We ran DFT-r2SCAN on a Zn atom (bonded to 4 O; 2.90 Å from the defect) at an O vacancy holding one H (charge +1; as H on metal; the missing O was bonded to 2 In, 1 Ga and 1 Zn; nearest metals In at 2.0 Å, In at 2.2 Å, Ga at 2.3 Å, Zn at 2.9 Å and Ga at 3.3 Å) in amorphous indium gallium zinc oxide with an atomic ratio of In:Ga:Zn = 3:1:2 (remark: such values missed their lab check; a learned potential made the glass) and found that its ⁶⁷Zn quadrupolar coupling constant C_Q is -30.8 MHz and its ηQ is 0.83.